| Formula | Case | Functional | Remark | NQCC C_Q for ¹⁷O [MHz] |
|---|---|---|---|---|
| amorphous In-Ga-Zn-O (In:Ga:Zn = 10:1:1) | O atom (bonded to 3 In and 1 Zn; 2.88 Å from the defect) at interstitial H (charge -1; as H on metal; nearest metals In at 1.7 Å, Zn at 2.2 Å, Ga at 3.0 Å, In at 3.1 Å and In at 3.5 Å) | LAK on r2SCAN geometries | such values missed their lab check; a learned potential made the glass; usually not the lowest form at this charge; includes a lasting rearrangement of the glass | 2.28 |